* Al-site S at the [1-10] symmetric tilt Σ3 (112) grain boundary in CsCl-type IrAl, substitutional at the most compressed Al site, one solute per 0.88 nm²: r²SCAN (remark: not checked against measurements) energy change on moving the solute from a substitutional site in bulk IrAl to the segregation site -0.66 eV